Q: What does DFT-LDA give for an atomically thin sheet of Ga8Te3SeS4 (remark: doubtful)?
A: The ionization potential (IP) is 5.84 eV.

Q: What does GGA-PBEsol give for the orthorhombic MgFeF4(100) surface [Cmmm] (t_film = 13.3 Å)?
A: The ionization potential (IP) is 5.42 eV.

Q: What does rev-vdW-DF2 give for an atomically thin sheet of triclinic PbC2O4 [P-1] (1L)?
A: The ionization potential (IP) is 6.08 eV.

Task: estimate the GGA-PBEsol result for the rhombohedral CdHgZn3S5(11-20) surface [R3m] (t_film = 3.9 Å).
Answer: ionization potential (IP) 5.99 eV

Q: What does rev-vdW-DF2 give for an atomically thin sheet of orthorhombic PbBr2 [Pnma] (1L)?
A: The ionization potential (IP) is 7.15 eV.

Q: What does r2SCAN+D4 give for the orthorhombic MgZn4S5(100) surface [Imm2] (t_film = 7.6 Å)?
A: The ionization potential (IP) is 6.40 eV.

Task: estimate the HSE06@PBE result for the orthorhombic Mg4ZnO5(001) surface [Immm] (t_film = 22.1 Å).
Answer: ionization potential (IP) 5.91 eV

Q: What does GGA-PBEsol give for the rhombohedral InGaZnO4(11-20) surface [R3m] (t_film = 5.0 Å) (remark: doubtful: the cells may differ in a second way, such as a distortion that only some of them made, so their differences needn't come from the stated change)?
A: The ionization potential (IP) is 5.85 eV.

Task: estimate the HSE06 hybrid DFT result for an atomically thin sheet of Bi2Sb4Te6Se3.
Answer: ionization potential (IP) 5.52 eV

Task: estimate the GGA-PBEsol result for a (110) film of AlN (about 11 Å thick).
Answer: ionization potential (IP) 5.64 eV

Task: estimate the PBE+D3 result for the rhombohedral InGaO3(0001) surface [R-3] (t_film = 18.8 Å).
Answer: ionization potential (IP) 6.27 eV

Task: estimate the GGA-PBEsol result for the corundum-type In2O3(0001) surface [R-3c] (t_film = 9.7 Å).
Answer: ionization potential (IP) 6.56 eV
In the lab, In2O3 (Ia-3) shows an ionisation energy of 8.15 eV.

Q: What does r2SCAN+D3(BJ) give for an atomically thin sheet of tetragonal LiOH [P4/nmm] (2-layer-thick film)?
A: The ionization potential (IP) is 5.31 eV.

Task: estimate the GGA-PBE result for a sheet of SnGeSe4.
Answer: ionization potential (IP) 5.81 eV

Task: estimate the r2SCAN+rVV10 result for the rock-salt PbTe(110) surface (t_film = 4.6 Å).
Answer: ionization potential (IP) 4.82 eV
In the lab, PbTe (Fm-3m) shows an ionisation energy of 5 eV (photoemission threshold).

Task: estimate the PBE0@PBE result for the zinc-blende SiC(110) surface (15.4 Å layer with hydrogen surface passivation).
Answer: ionization potential (IP) 6.04 eV

Task: estimate the DFT-LDA result for an atomically thin sheet of orthorhombic WMoSSe3 [Pmn2_1] (3-layer-thick film) (remark: doubtful).
Answer: ionization potential (IP) 4.75 eV

Q: What does DFT-LDA give for the rhombohedral MgZnSe2(11-20) surface [R3m] (t_film = 4.1 Å)?
A: The ionization potential (IP) is 6.25 eV.

Task: estimate the rSCAN result for the alpha-Ga2O3(0001) surface (t_film = 9.0 Å).
Answer: ionization potential (IP) 7.41 eV

Task: estimate the optB86b-vdW result for the rhombohedral InB3P2Sb2(11-20) surface [R3m] (t_film = 9.3 Å).
Answer: ionization potential (IP) 4.90 eV

Q: What does GGA-PBEsol give for the (010) surface of InGaAlSb3 [Imm2] (8.9 Å film)?
A: The ionization potential (IP) is 4.64 eV.

Task: estimate the PW91 result for the trigonal Ga2PSb(11-20) surface [P3m1] (t_film = 6.2 Å).
Answer: ionization potential (IP) 5.07 eV

Task: estimate the GGA-PBEsol result for the alpha-quartz SiO2(10-10) surface (t_film = 10.0 Å).
Answer: ionization potential (IP) 7.85 eV
Measurements on SiO2 (amorphous) find an ionisation energy of 9.4 eV.

Q: What does revPBE+D3 give for the CsCl-type CsI(110) surface [Pm-3m] (t_film = 9.9 Å)?
A: The ionization potential (IP) is 4.77 eV.
In experiments on CsI (Pm-3m), the ionisation energy is 6.4 eV (photoemission threshold).